{"compound": "MgSe(100) with a BiOI(001) overlayer", "method": "r2SCAN+rVV10", "W_sep [J m⁻²]": 0.352, "shortest film–substrate distance [Å]": 3.33, "dipole potential step across the interface [eV]": -0.476}
{"compound": "HfSe2(0001) with an ε-GaSe(0001) overlayer", "method": "r2SCAN+rVV10", "W_sep [J m⁻²]": 0.291, "shortest film–substrate distance [Å]": 3.81, "dipole potential step across the interface [eV]": -0.0313}
{"compound": "hexagonal MoTe2(0001) with a V2O5(001) overlayer", "method": "r2SCAN+rVV10", "W_sep [J m⁻²]": 0.343, "shortest film–substrate distance [Å]": 3.16, "dipole potential step across the interface [eV]": 2.42}
{"compound": "Pm-3m KMnF3(100) on Pm-3m RbMnF3(100)", "method": "r2SCAN+rVV10", "W_sep [J m⁻²]": 1.16, "shortest film–substrate distance [Å]": 2.05, "dipole potential step across the interface [eV]": -0.502}